{"compound": "Ga₂Au₂Sb (0001)", "space_group": "P6₃/mmc", "system": "12.8 Å film", "method": "LDA", "average DOS within approximately ±0.2 eV of the Fermi level [states/eV per atom]": 0.322}
{"compound": "Ba₃Ge₄ (0 1 0)", "space_group": "Immm", "system": "5.0 Å film", "method": "HISS", "average DOS within approximately ±0.2 eV of the Fermi level [states/eV per atom]": 0.626}
{"compound": "Cu₂Au (0 0 1)", "space_group": "I4₁/amd", "system": "11.5 Å film", "method": "HSE06", "average DOS within approximately ±0.2 eV of the Fermi level [states/eV per atom]": 0.214}
{"compound": "NbZrHf₂N₄ (112̄0)", "space_group": "R3̄m", "system": "6.3 Å film", "method": "r²SCAN+D3(BJ)", "average DOS within approximately ±0.2 eV of the Fermi level [states/eV per atom]": 0.499}
{"compound": "Nb₂CN (112̄0)", "space_group": "P6̄m2", "system": "6.0 Å film", "method": "v2-sregTM", "average DOS within approximately ±0.2 eV of the Fermi level [states/eV per atom]": 0.619}
{"compound": "V5Cr", "space_group": "Cmmm", "system": "(100) surface, 10.4 Å film", "method": "MS-PBEl", "average DOS within approximately ±0.2 eV of the Fermi level [states/eV per atom]": 1.450}
{"compound": "Sn₄Ru (1 1 0)", "space_group": "Ccce", "system": "8.2 Å film", "method": "r2SCAN", "remark": "doubtful: the cells may differ in a second way, such as a distortion that only some of them made, so their differences needn't come from the stated change", "average DOS within approximately ±0.2 eV of the Fermi level [states/eV per atom]": 0.637}
{"compound": "BaVNiAs2", "space_group": "I-4m2", "system": "(100) surface, 5.9 Å film", "method": "PBEsol", "average DOS within approximately ±0.2 eV of the Fermi level [states/eV per atom]": 0.732, "spin polarization around the Fermi energy [%]": 39.86, "largest local magnetic moment (spin contribution) [μB]": 1.555}